Computed values

With HSE06 (partly with r2SCAN force constants) + T-matrix and Boltzmann transport, we obtain for a Ge-on-Si substitution in 4H-silicon carbide (4H polytype, Si(h) site, q = 0, defect concentration 1×10²⁰ cm⁻³) (remark: the same calculation in r2SCAN missed its lab check) an average phonon-defect relaxation rate 1/τ at 2 THz, mass mismatch only of 0.20 ns⁻¹, an average phonon-defect relaxation rate 1/τ at 3 THz, mass mismatch only of 1.3 ns⁻¹, an average phonon-defect relaxation rate 1/τ at 4 THz, mass mismatch only of 5.7 ns⁻¹, an average phonon-defect relaxation rate 1/τ at 6 THz, mass mismatch only of 100 ns⁻¹, an average phonon-defect relaxation rate 1/τ at 8 THz, mass mismatch only of 120 ns⁻¹ and an average phonon-defect relaxation rate 1/τ at 12 THz, mass mismatch only of 56 ns⁻¹.